C8H2Cl2O4Zn (P21/c) / r²SCAN+rVV10 / density of states effective mass of holes: 3.9 mₑ / hole effective density of states (Nv) at 300 K: 1.9e+20 cm⁻³ / valence-band separation Ev1 − Ev2: 0.07 eV
InGaSe3 (C2/m) / r²SCAN+rVV10 / density of states effective mass of holes: 2.8 mₑ / hole effective density of states (Nv) at 300 K: 1.1e+20 cm⁻³ / valence-band separation Ev1 − Ev2: 0.27 eV
Li(H2SO4)3(HSO4) (P1) / r²SCAN+rVV10 / density of states effective mass of holes: 18 mₑ / hole effective density of states (Nv) at 300 K: 2e+21 cm⁻³ / valence-band separation Ev1 − Ev2: 0.01 eV
AlCrSe3 (P21/m) / r²SCAN+rVV10 / density of states effective mass of holes: 2.2 mₑ / hole effective density of states (Nv) at 300 K: 8.5e+19 cm⁻³ / separation of the two highest valence bands in the VBM spin channel: 0.06 eV